Computed values

## surface reaction CH2C(O)CHC(C)O(ads) + O(ads) → CHC(O)CHC(C)O(ads) + OH(ads) on Mo(111)
harmonic transition-state theory on rev-vdW-DF2 results
remark: this method missed its lab check on barriers
base-10 logarithm of the per-site forward rate constant in s⁻¹ at 200 °C and unit coverages: -0.9
base-10 logarithm of the per-site forward rate constant in s⁻¹ at 300 °C and unit coverages: 1.6
base-10 logarithm of the per-site forward rate constant in s⁻¹ at 400 °C and unit coverages: 3.3
log10 of the site-normalized backward rate constant in s⁻¹ at unit coverages, 300 °C: 7.5

## elementary step H2(ads) + F(ads) → HF(ads) + H(ads) on Ru(0001)
harmonic transition-state theory on r2SCAN+rVV10//rev-vdW-DF2 results
remark: the same calculation in rev-vdW-DF2 missed its lab check on barriers
base-10 logarithm of the per-site forward rate constant in s⁻¹ at 200 °C and unit coverages: 7.0
base-10 logarithm of the per-site forward rate constant in s⁻¹ at 300 °C and unit coverages: 7.9
base-10 logarithm of the per-site forward rate constant in s⁻¹ at 400 °C and unit coverages: 8.5
log10 of the site-normalized backward rate constant in s⁻¹ at unit coverages, 300 °C: 9.4